With HSEsol, we obtain for a Ca4AuSnN2(0 1 0) slab (Amm2) (thickness t = 8.7 Å) a calculated band gap of 0.00 eV.